Computed values

According to r²SCAN + T-matrix, F on N's site in wurtzite GaN (P63mc) (neutral, F relaxed off the site, like an interstitial beside a vacancy) (remark: not checked against measurements; rough, as an atom is too loosely held to be harmonic) has a phonon frequency at the scattering resonance of 2.0 THz.
According to PBEsol (partly with r²SCAN force constants) + T-matrix, Se on C's site in 4H-SiC (P63mc) (4H polytype, hexagonal (h) C site, neutral) (remark: not checked against measurements; from a small supercell, whose images affect the defect strongly) has a phonon frequency at the scattering resonance of 4.6 THz.
According to PBEsol (partly with r²SCAN force constants) + T-matrix, substitutional Ce on the Al site (CeAl) in corundum (Al2O3) (net charge +1 e) (remark: not checked against measurements; the defect's scattering is probably a little low; a weak resonance can come from the cell's size) has a phonon frequency at the scattering resonance of 2.8 THz.
According to r²SCAN + T-matrix, substitutional La on the B site (LaB) in BN (F-43m) (charge state q = 0) (remark: not checked against measurements) has a phonon frequency at the scattering resonance of 4.6 THz.
At the PBEsol (partly with r²SCAN force constants) + T-matrix level, substitutional La on the Si site (LaSi) in beta-Si3N4 (charge state -1, La relaxed off-center, resembling an interstitial–vacancy pair) (remark: not checked against measurements; the defect's scattering is probably a little low; a weak resonance can come from the cell's size; this method makes the pure crystal's conductivity far too high) shows a phonon frequency at the scattering resonance of 2.3 THz.
At the PBEsol (partly with r²SCAN force constants) + T-matrix level, V_Si in diamond cubic Si (Fd-3m) (net charge +2 e) (remark: not checked against measurements; the change in the bonds probably reaches beyond the atoms calculated; from a small supercell, whose images affect the defect strongly; a lower structure may have been missed; this charge state may not be the stable one; rough, as an atom is too loosely held to be harmonic; sensitive to a small gap between the defect's levels) shows a phonon frequency at the scattering resonance of 1.9 THz.
At the HSE06 (partly with r²SCAN force constants) + T-matrix level, Si on In's site in zinc-blende InP (F-43m) (charge +1) (remark: not checked against measurements; the defect's scattering is probably a little low; a weak resonance can come from the cell's size) shows a phonon frequency at the scattering resonance of 3.2 THz.
According to PBEsol (partly with r²SCAN force constants) + T-matrix, Pt on a lattice site (PtC) in diamond (C) (net charge +2 e) (remark: not checked against measurements; from a small supercell, whose images affect the defect strongly) has a phonon frequency at the scattering resonance of 4.6 THz.
At the PBEsol (partly with r²SCAN force constants) + T-matrix level, Y on Ga's site in ZnInGaO4 (R3m) (ordered model, neutral) (remark: not checked against measurements; the real, disordered material conducts heat much less well) shows a phonon frequency at the scattering resonance of 2.4 THz.
According to HSE06 (partly with r²SCAN force constants) + T-matrix, substitutional Se on the N site (SeN) in w-AlN (net charge +1 e) (remark: not checked against measurements; the defect's scattering is probably a little low; a weak resonance can come from the cell's size) has a phonon frequency at the scattering resonance of 3.8 THz.